Calculated properties

trigonal SiTe2 (space group P-3m1) by r²SCAN -> transport spin polarization (negative if minority spins dominate) 0.00 %, lowest intraband plasma frequency over all polarization directions 2.42 eV, intraband plasma frequency maximised over crystal directions 4.27 eV, ρλ 21.2 10⁻¹⁶ Ω m², best-axis ρλ product 16.5 10⁻¹⁶ Ω m², worst-axis ρλ product 48.9 10⁻¹⁶ Ω m²
tetragonal Ba2S (space group P4/nmm) by r²SCAN -> transport spin polarization (negative if minority spins dominate) 0.00 %, lowest intraband plasma frequency over all polarization directions 0.89 eV, intraband plasma frequency maximised over crystal directions 2.46 eV, ρλ 36.2 10⁻¹⁶ Ω m², best-axis ρλ product 26.0 10⁻¹⁶ Ω m², worst-axis ρλ product 164.0 10⁻¹⁶ Ω m²
hexagonal Zr2NiAs2 (space group P63/mmc) by r2SCAN+rVV10 -> transport spin polarization (negative if minority spins dominate) 0.00 %, rms electron velocity at the Fermi level 4.93 10⁵ m/s, lowest intraband plasma frequency over all polarization directions 2.34 eV, ρλ 45.8 10⁻¹⁶ Ω m², best-axis ρλ product 45.0 10⁻¹⁶ Ω m², worst-axis ρλ product 46.3 10⁻¹⁶ Ω m²
HfMoN2 (space group Pnma) by r²SCAN -> transport spin polarization (negative if minority spins dominate) 0.00 %, lowest intraband plasma frequency over all polarization directions 2.53 eV, intraband plasma frequency maximised over crystal directions 3.80 eV, ρλ 23.1 10⁻¹⁶ Ω m², best-axis ρλ product 16.9 10⁻¹⁶ Ω m², worst-axis ρλ product 31.8 10⁻¹⁶ Ω m²
cubic Y3MgC (space group Pm-3m) by r²SCAN -> transport spin polarization (negative if minority spins dominate) -73 %, lowest intraband plasma frequency over all polarization directions 2.11 eV, intraband plasma frequency maximised over crystal directions 2.11 eV, ρλ 38.4 10⁻¹⁶ Ω m², best-axis ρλ product 38.4 10⁻¹⁶ Ω m², worst-axis ρλ product 38.4 10⁻¹⁶ Ω m²
PdPb2 (space group I4/mcm) by r2SCAN+rVV10 -> transport spin polarization (negative if minority spins dominate) 0.00 %, rms electron velocity at the Fermi level 7.91 10⁵ m/s, lowest intraband plasma frequency over all polarization directions 5.49 eV, ρλ 12.7 10⁻¹⁶ Ω m², best-axis ρλ product 12.2 10⁻¹⁶ Ω m², worst-axis ρλ product 13.9 10⁻¹⁶ Ω m²
tetragonal BaCu6P2 (space group P4/mmm) by r²SCAN -> transport spin polarization (negative if minority spins dominate) 0.00 %, lowest intraband plasma frequency over all polarization directions 3.75 eV, intraband plasma frequency maximised over crystal directions 4.78 eV, ρλ 17.9 10⁻¹⁶ Ω m², best-axis ρλ product 15.7 10⁻¹⁶ Ω m², worst-axis ρλ product 24.8 10⁻¹⁶ Ω m²
monoclinic Ca3RhC4 (space group C2/m) by r²SCAN -> transport spin polarization (negative if minority spins dominate) 0.00 %, lowest intraband plasma frequency over all polarization directions 2.13 eV, intraband plasma frequency maximised over crystal directions 2.68 eV, ρλ 37.0 10⁻¹⁶ Ω m², best-axis ρλ product 32.0 10⁻¹⁶ Ω m², worst-axis ρλ product 52.6 10⁻¹⁶ Ω m²
2H-NbSe2 (space group P63/mmc) by r²SCAN -> transport spin polarization (negative if minority spins dominate) 0.00 %, lowest intraband plasma frequency over all polarization directions 2.26 eV, intraband plasma frequency maximised over crystal directions 3.35 eV, ρλ 16.1 10⁻¹⁶ Ω m², best-axis ρλ product 12.5 10⁻¹⁶ Ω m², worst-axis ρλ product 38.8 10⁻¹⁶ Ω m²
hexagonal AuSi (space group P63/mmc) by r²SCAN -> transport spin polarization (negative if minority spins dominate) 0.00 %, lowest intraband plasma frequency over all polarization directions 7.38 eV, intraband plasma frequency maximised over crystal directions 7.52 eV, ρλ 9.7 10⁻¹⁶ Ω m², best-axis ρλ product 9.5 10⁻¹⁶ Ω m², worst-axis ρλ product 9.9 10⁻¹⁶ Ω m²
tetragonal Nb5Ga3 (space group I4/mcm) by r²SCAN -> transport spin polarization (negative if minority spins dominate) 0.00 %, lowest intraband plasma frequency over all polarization directions 2.00 eV, intraband plasma frequency maximised over crystal directions 3.75 eV, ρλ 22.7 10⁻¹⁶ Ω m², best-axis ρλ product 13.8 10⁻¹⁶ Ω m², worst-axis ρλ product 33.3 10⁻¹⁶ Ω m²
cubic TaMo3 (space group Fm-3m) by r²SCAN -> transport spin polarization (negative if minority spins dominate) 0.00 %, lowest intraband plasma frequency over all polarization directions 7.25 eV, intraband plasma frequency maximised over crystal directions 7.25 eV, ρλ 7.9 10⁻¹⁶ Ω m², best-axis ρλ product 7.9 10⁻¹⁶ Ω m², worst-axis ρλ product 7.9 10⁻¹⁶ Ω m²
orthorhombic CdBi2 (space group Pnnm) by r2SCAN+rVV10 -> transport spin polarization (negative if minority spins dominate) 0.00 %, rms electron velocity at the Fermi level 9.30 10⁵ m/s, lowest intraband plasma frequency over all polarization directions 4.60 eV, ρλ 14.6 10⁻¹⁶ Ω m², best-axis ρλ product 9.4 10⁻¹⁶ Ω m², worst-axis ρλ product 22.2 10⁻¹⁶ Ω m²
cubic AuPb3 (space group Pm-3m) by r²SCAN -> transport spin polarization (negative if minority spins dominate) 0.00 %, lowest intraband plasma frequency over all polarization directions 6.66 eV, intraband plasma frequency maximised over crystal directions 6.66 eV, ρλ 12.2 10⁻¹⁶ Ω m², best-axis ρλ product 12.2 10⁻¹⁶ Ω m², worst-axis ρλ product 12.2 10⁻¹⁶ Ω m²
orthorhombic Ti4CN (space group Imma) by r²SCAN -> transport spin polarization (negative if minority spins dominate) 34 %, lowest intraband plasma frequency over all polarization directions 2.74 eV, intraband plasma frequency maximised over crystal directions 2.82 eV, ρλ 19.2 10⁻¹⁶ Ω m², best-axis ρλ product 18.9 10⁻¹⁶ Ω m², worst-axis ρλ product 19.8 10⁻¹⁶ Ω m²
hexagonal Ta2Co3Ge (space group P63/mmc) by r²SCAN -> transport spin polarization (negative if minority spins dominate) 0.00 %, lowest intraband plasma frequency over all polarization directions 1.99 eV, intraband plasma frequency maximised over crystal directions 2.20 eV, ρλ 18.8 10⁻¹⁶ Ω m², best-axis ρλ product 18.1 10⁻¹⁶ Ω m², worst-axis ρλ product 20.4 10⁻¹⁶ Ω m²
tetragonal BaMg2Ge2 (space group I4/mmm) by r²SCAN -> transport spin polarization (negative if minority spins dominate) 0.00 %, lowest intraband plasma frequency over all polarization directions 1.93 eV, intraband plasma frequency maximised over crystal directions 1.98 eV, ρλ 63.4 10⁻¹⁶ Ω m², best-axis ρλ product 60.0 10⁻¹⁶ Ω m², worst-axis ρλ product 65.2 10⁻¹⁶ Ω m²
Pt2AgCd4 (space group R-3m) by r²SCAN -> transport spin polarization (negative if minority spins dominate) 0.00 %, lowest intraband plasma frequency over all polarization directions 6.13 eV, intraband plasma frequency maximised over crystal directions 6.64 eV, ρλ 11.9 10⁻¹⁶ Ω m², best-axis ρλ product 11.4 10⁻¹⁶ Ω m², worst-axis ρλ product 12.9 10⁻¹⁶ Ω m²
pyrite-type PdSb2 by r2SCAN+rVV10 -> transport spin polarization (negative if minority spins dominate) 0.00 %, rms electron velocity at the Fermi level 4.96 10⁵ m/s, lowest intraband plasma frequency over all polarization directions 2.85 eV, ρλ 31.4 10⁻¹⁶ Ω m², best-axis ρλ product 31.4 10⁻¹⁶ Ω m², worst-axis ρλ product 31.4 10⁻¹⁶ Ω m²
cubic LiZr2S4 (space group Fd-3m) by r2SCAN+rVV10 -> transport spin polarization (negative if minority spins dominate) 0.00 %, rms electron velocity at the Fermi level 3.14 10⁵ m/s, lowest intraband plasma frequency over all polarization directions 2.61 eV, ρλ 24.3 10⁻¹⁶ Ω m², best-axis ρλ product 24.3 10⁻¹⁶ Ω m², worst-axis ρλ product 24.3 10⁻¹⁶ Ω m²
ScNiGa2 (space group Cmcm) by r²SCAN -> transport spin polarization (negative if minority spins dominate) 0.00 %, lowest intraband plasma frequency over all polarization directions 3.35 eV, intraband plasma frequency maximised over crystal directions 4.91 eV, ρλ 15.7 10⁻¹⁶ Ω m², best-axis ρλ product 11.1 10⁻¹⁶ Ω m², worst-axis ρλ product 21.3 10⁻¹⁶ Ω m²
MgW3N4 (space group Pm-3m) by r²SCAN -> transport spin polarization (negative if minority spins dominate) 0.00 %, lowest intraband plasma frequency over all polarization directions 6.51 eV, intraband plasma frequency maximised over crystal directions 6.51 eV, ρλ 7.8 10⁻¹⁶ Ω m², best-axis ρλ product 7.8 10⁻¹⁶ Ω m², worst-axis ρλ product 7.8 10⁻¹⁶ Ω m²
orthorhombic CaIr2Al10 (space group Cmcm) by r²SCAN -> transport spin polarization (negative if minority spins dominate) 0.00 %, lowest intraband plasma frequency over all polarization directions 2.35 eV, intraband plasma frequency maximised over crystal directions 2.77 eV, ρλ 41.7 10⁻¹⁶ Ω m², best-axis ρλ product 37.4 10⁻¹⁶ Ω m², worst-axis ρλ product 45.0 10⁻¹⁶ Ω m²
cubic In3GaBi4 (space group P-43m) by r2SCAN+rVV10 -> transport spin polarization (negative if minority spins dominate) 0.00 %, rms electron velocity at the Fermi level 5.33 10⁵ m/s, lowest intraband plasma frequency over all polarization directions 3.45 eV, ρλ 24.4 10⁻¹⁶ Ω m², best-axis ρλ product 24.4 10⁻¹⁶ Ω m², worst-axis ρλ product 24.4 10⁻¹⁶ Ω m²